Calculations on Cd<sub>2</sub>Sn<sub>2</sub>SbAs<sub>3</sub> [C2, No. 5] (start: HSE06) with G0W0 from HSE06 yield a lowest direct HSE06+G0W0 bandgap of 0.18 eV and an excess of the smallest direct quasiparticle bandgap over the fundamental one in one-shot GW from HSE06 of 0.00 eV.
With G0W0 from HSE06, we obtain for As2Se3 [R-3m] (start: HSE06) a lowest direct HSE06+G0W0 bandgap of 0.59 eV and an excess of the smallest direct quasiparticle bandgap over the fundamental one in one-shot GW from HSE06 of 0.00 eV. In the lab, As2Se3 (phase not stated) shows a smallest direct gap of 2.2 eV (single crystal, optical absorption and photoconduction).
Calculations on Li<sub>2</sub>CaGeO<sub>4</sub> [I-42m, No. 121] (start: HSE06) with G0W0 from HSE06 yield a lowest direct HSE06+G0W0 bandgap of 7.72 eV and an excess of the smallest direct quasiparticle bandgap over the fundamental one in one-shot GW from HSE06 of 0.04 eV.
Calculations on Ag<sub>2</sub>CdSiO<sub>4</sub> [I-4, No. 82] (start: HSE06) with G0W0 from HSE06 yield a lowest direct HSE06+G0W0 bandgap of 3.04 eV and an excess of the smallest direct quasiparticle bandgap over the fundamental one in one-shot GW from HSE06 of 0.96 eV.